{"compound": "FeAl8Mo7O24", "space_group": "Cm, No. 8", "method": "r²SCAN+U", "density [g/cm³]": 4.64, "energy above competing phases [meV/atom]": 94}
{"compound": "K2Ti3Sb2Te2", "space_group": "P-3m1, No. 164", "method": "r²SCAN+rVV10", "formation energy [eV per atom]": -0.69}
{"compound": "bismuth triborate (BiB3O6)", "space_group": "C2, No. 5", "method": "r²SCAN+rVV10", "magnetic moment [μB per atom]": 0.00}
{"compound": "CoHfO3", "space_group": "R-3, No. 148", "system": "neutral O vacancy, O-rich", "method": "r²SCAN+U", "formation energy [eV]": 6.74}
{"compound": "Ba2O(O2)", "space_group": "C2/m, No. 12", "method": "the study of doping limits (r²SCAN+rVV10, against HSE06's band edges)", "p-type doping limit above the valence-band top [eV]": 0.57}
{"compound": "Fe2VO4(AsO4)", "space_group": "Amm2", "method": "r²SCAN+U", "largest atomic moment [μB]": 3.97, "magnetisation [T]": 0.00, "lead of parallel spins over the best other order [meV per magnetic atom]": -28}
{"compound": "titanium dioxide (TiO2)", "space_group": "Pbcn, No. 60", "method": "r²SCAN, over all directions", "electron effective mass [electron masses]": 2.22, "lab value": "TiO2 (anatase, I41/amd): electron mass = 1 m_e (approximate)"}
{"compound": "gallium telluride (GaTe)", "space_group": "R3m, No. 160", "method": "r2SCAN", "formation energy [eV per atom]": -0.44, "lab value": "GaTe (C2/m): formation enthalpy = -78.8 kJ/mol (298 K, calorimetry)"}
{"compound": "NiHg3", "space_group": "Cmmm, No. 65", "method": "r2SCAN", "volume [Å³ per atom]": 21.2}
{"compound": "YbV31C31H", "space_group": "C2/m, No. 12", "method": "r2SCAN", "density [g/cm³]": 6.10, "cohesive energy [eV/atom]": 6.54, "states at Fermi level [per eV per atom]": 0.529}
{"compound": "NaAlGe", "space_group": "P4/nmm, No. 129", "method": "r²SCAN+rVV10", "formation energy [eV per atom]": -0.26}
{"compound": "Na6LiAl3Ge2O12", "space_group": "P1, No. 1", "method": "HSE06", "theoretical band gap [eV]": 4.62}
{"compound": "Sr2BeSb2", "space_group": "Ibam, No. 72", "method": "r²SCAN+rVV10", "density [g/cm³]": 4.78, "cohesive energy [eV/atom]": 3.60}
{"compound": "Zr10ON10", "space_group": "R3m, No. 160", "method": "r2SCAN", "mean surface energy of the equilibrium shape [J/m²]": 0.63, "share of the equilibrium shape on its main form of face [%]": 79, "flatness of the equilibrium shape": 7.62, "elongation of the equilibrium shape": 1, "sphericity of the equilibrium shape": 0.51, "formation energy of a 5 nm particle [eV per atom]": -1.887}
{"compound": "spinel tin nitride", "method": "r2SCAN", "magnetic moment [μB per atom]": 0.00}
{"compound": "Li3Ba4ZrSi4", "space_group": "P-42m, No. 111", "method": "r²SCAN+rVV10", "volume [Å³ per atom]": 27.8}
{"compound": "TlCu4Au3O12", "space_group": "Im-3, No. 204", "method": "r2SCAN", "largest atomic moment [μB]": 0.79, "magnetisation [T]": 0.00, "lead of parallel spins over the best other order [meV per magnetic atom]": -141}
{"compound": "InAs3O6", "space_group": "P2_1, No. 4", "method": "HSE06", "formation energy [eV per atom]": -1.23}
{"compound": "In2Ti3N4", "space_group": "P-3m1", "method": "LDA", "density [g/cm³]": 6.46, "energy above competing phases [meV/atom]": 77, "states at Fermi level [per eV per atom]": 0.33}
{"compound": "Zr4Pt13Au3(001) slab", "space_group": "C2/m, No. 12", "method": "RPBE", "adsorption energy of H by RPBE [eV]": -0.15, "adsorption energy of OH by RPBE [eV]": 0.97, "adsorption energy of H less that of OH by RPBE [eV]": -1.12}
{"compound": "TaGa3", "space_group": "P6/mmm, No. 191", "method": "r2SCAN", "density [g/cm³]": 10.19, "cohesive energy [eV/atom]": 4.22, "states at Fermi level [per eV per atom]": 0.336}
{"compound": "Ca4SiTe2(20-1) slab", "space_group": "Cc, No. 9", "method": "r2SCAN", "remark": "may be polar", "surface energy [J/m²]": 0.65}
{"compound": "Rb2SrB3CN2", "space_group": "C2", "method": "r²SCAN+rVV10", "bulk modulus [GPa]": 37}
{"compound": "BePtBr6(100) slab", "space_group": "Ibam, No. 72", "method": "r2SCAN", "surface energy [J/m²]": 0.03}
{"compound": "Li3LaN2(110) slab", "space_group": "Pmc2_1, No. 26", "method": "r2SCAN", "surface energy [J/m²]": 0.78}
{"compound": "CuHgBeGaTe4", "space_group": "I-4, No. 82", "method": "r²SCAN+rVV10", "formation energy [eV per atom]": -0.30}
{"compound": "Mg3Pd6Ga2Sb", "space_group": "I4/mmm", "method": "PBEsol", "bulk modulus [GPa]": 93}
{"compound": "Ca3Al2Ge3O12", "space_group": "Ia-3d", "method": "HSE06", "formation energy [eV per atom]": -2.63}
{"compound": "IrIn8Ga24P31", "space_group": "R3m", "method": "r²SCANh", "theoretical band gap [eV]": 1.86}
{"compound": "MgSc2Se4", "space_group": "Cmcm", "method": "r2SCAN", "formation energy [eV per atom]": -1.75}
{"compound": "BaSr3Ga2Nb2O12", "space_group": "P42/mcm", "method": "r2SCAN", "shear modulus [GPa]": 99, "Young's modulus [GPa]": 250}
{"compound": "ZrTaC2", "space_group": "I4_1/amd, No. 141", "method": "the RPA on two polymorphs (on r²SCAN's orbitals)", "energy above the other structure by the RPA [meV per atom]": 33}